Simulation summary

optB88-vdW//rev-vdW-DF2 run on cyclic CH(SiH3)CHCHCHCH adsorbed on Si-terminated Mo5Si3(110) (remark: the same calculation in rev-vdW-DF2 missed its lab check on binding energies; some starts fell apart, so it may be short-lived) finished: harmonic Gibbs free energy of adsorption at 10 Pa and 200 °C = -0.17 eV, harmonic Gibbs free energy of adsorption at 10 Pa and 300 °C = 0.15 eV, harmonic Gibbs free energy of adsorption at 10 Pa and 400 °C = 0.46 eV
r2SCAN+rVV10//rev-vdW-DF2 run on vtms adsorbed on Al/Cu-terminated η2-CuAl(001) (axes b < c < a), vtms: vinyltrimethylsilane, SiC5H12 (remark: the same calculation in rev-vdW-DF2 missed its lab check on binding energies) finished: harmonic Gibbs free energy of adsorption at 10 Pa and 200 °C = -0.30 eV, harmonic Gibbs free energy of adsorption at 10 Pa and 300 °C = -0.02 eV, harmonic Gibbs free energy of adsorption at 10 Pa and 400 °C = 0.26 eV